Simulation summary

According to r2SCAN+U, Ba3CoScO6 in R-3c has an average volume per atom of 14.9 Å^3/atom. According to r2SCAN+rVV10, Rb2Ho2HfS6 in C2/m has an average volume per atom of 27.5 Å^3/atom. At the r2SCAN level, orthorhombic V3WIr4 in Cmmm shows an average volume per atom of 14.0 Å^3/atom. According to r2SCAN+rVV10, Cs2Pd2RhS4 in Fmmm has an average volume per atom of 25.8 Å^3/atom. At the r2SCAN level, LaMg4In15 in P4/mmm shows an average volume per atom of 24.8 Å^3/atom. According to r2SCAN, orthorhombic Zr3Co3Zn in Cmcm has an average volume per atom of 15.8 Å^3/atom. At the r2SCAN level, rhombohedral MgMo6S8 in R-3 shows an average volume per atom of 18.2 Å^3/atom. According to r2SCAN, tetragonal Fe5Co2 in I4/mmm has an average volume per atom of 11.5 Å^3/atom.